Au3NbSeTe3 [R3m] by WC → calculated E_gap 0.80 eV